{"compound": "copper sulfate", "space_group": "P-42c", "system": "neutral oxygen interstitial (O_i), 24-atom cell", "method": "HSE06", "total magnetization of the cell [Bohr magnetons]": 4, "largest on-site spin moment [Bohr magnetons]": 0.777}
{"compound": "Na3NpO4", "space_group": "Fmmm", "system": "nitrogen incorporated on the oxygen sublattice (N_O) (site 2 of 3), 1 in 16", "method": "r²SCAN", "total magnetization of the cell [Bohr magnetons]": 7, "largest on-site spin moment [Bohr magnetons]": 2.262}
{"compound": "K2PdF3Cl", "space_group": "Amm2", "system": "copper incorporated on the palladium sublattice (Cu_Pd), 1 in 4", "method": "r²SCAN", "total magnetization of the cell [Bohr magnetons]": 1, "largest on-site spin moment [Bohr magnetons]": 0.698}
{"compound": "β-selenium dioxide", "system": "iron incorporated on the selenium sublattice (Fe_Se) (site 1 of 2), 25% Fe", "method": "EV93", "total magnetization of the cell [Bohr magnetons]": 4, "largest on-site spin moment [Bohr magnetons]": 3.058}
{"compound": "SnI2", "space_group": "C2/m", "system": "S substituting for I (site 2 of 3), 1 in 18", "method": "optB88-vdW", "remark": "doubtful", "total magnetization of the cell [Bohr magnetons]": 0.087, "largest on-site spin moment [Bohr magnetons]": 0.013}
{"compound": "Hf3PtS8", "space_group": "C2/m", "system": "Bi substituting for S (site 3 of 4), 1 in 24", "method": "r2SCAN+D3(BJ)", "total magnetization of the cell [Bohr magnetons]": 1, "largest on-site spin moment [Bohr magnetons]": 0.295}
{"compound": "Rb2PdF2Cl2", "space_group": "Pmm2", "system": "neutral fluorine vacancy (V_F), 28-atom cell", "method": "LDA", "total magnetization of the cell [Bohr magnetons]": 1, "largest on-site spin moment [Bohr magnetons]": 0.624}
{"compound": "α-copper gallium oxide", "system": "molybdenum incorporated on the gallium sublattice (Mo_Ga), 25% Mo", "method": "PBEsol", "total magnetization of the cell [Bohr magnetons]": 3}
{"compound": "Nb2FePtSn2", "space_group": "I-42d", "system": "neutral Nb-on-Fe antisite, 24-atom cell", "method": "r²SCAN", "total magnetization of the cell [Bohr magnetons]": 2.926, "largest on-site spin moment [Bohr magnetons]": 1.300}
{"compound": "Cs2PbF6", "space_group": "P-3m1", "system": "neutral Cs vacancy, 27-atom cell", "method": "PBEsol", "total magnetization of the cell [Bohr magnetons]": 1, "largest on-site spin moment [Bohr magnetons]": 0.078}
{"compound": "Zr3SiO8", "space_group": "I-42m", "system": "neutral Zr vacancy (8-fold site), 24-atom cell", "method": "r²SCAN", "total magnetization of the cell [Bohr magnetons]": 4, "largest on-site spin moment [Bohr magnetons]": 0.479}
{"compound": "Ga3AlP4", "space_group": "P3m1", "system": "Pb substituting for Al (site 1 of 2), 1 in 6", "method": "mBEEF", "remark": "doubtful", "total magnetization of the cell [Bohr magnetons]": 0.125, "largest on-site spin moment [Bohr magnetons]": 0.017}
{"compound": "K2InBiCl6", "space_group": "R3", "system": "neutral potassium interstitial (K_i), 30-atom cell", "method": "WC", "total magnetization of the cell [Bohr magnetons]": 1, "largest on-site spin moment [Bohr magnetons]": 0.603}
{"compound": "ZnMn3O7", "space_group": "R-3", "system": "neutral manganese interstitial (Mn_i), 44-atom cell", "method": "r²SCAN", "remark": "not the ground state", "total magnetization of the cell [Bohr magnetons]": 39, "largest on-site spin moment [Bohr magnetons]": 4.194}
{"compound": "RaPo3", "space_group": "P4/mbm", "system": "arsenic incorporated on the polonium sublattice (As_Po) (6-fold site), 1 in 24", "method": "r²SCAN", "remark": "doubtful: the moment doesn't fit the electron count, so bands are partly filled on this k-mesh", "total magnetization of the cell [Bohr magnetons]": 0.763, "largest on-site spin moment [Bohr magnetons]": 0.241}
{"compound": "Mg3Zn3S4Se2", "space_group": "Cm", "system": "aluminum incorporated on the zinc sublattice (Al_Zn) (site 1 of 3), 11.1% Al", "method": "PBEsol", "remark": "doubtful", "total magnetization of the cell [Bohr magnetons]": 0.254, "largest on-site spin moment [Bohr magnetons]": 0.026}